reduced-density amorphous InGaZnO4 (ρ = 5.53 g cm⁻³), In atom (with a share of the trapped electrons; neighbours O at 2.08, 2.16, 2.38 and 2.40 Å; nearest metal Ga at 2.76 Å; 1.81 Å from the defect) at an O vacancy (charge 0; the missing O was bonded to 2 In and 2 Ga; nearest metals Ga at 1.7 Å, In at 1.8 Å, In at 2.4 Å, Ga at 2.5 Å and In at 3.3 Å) by LAK ΔSCF on r²SCAN geometries (remark: not checked against measurements; a learned potential made the glass) -> core-level In 3d binding-energy shift (relative to its element's mean in the defect-free film) -0.32 eV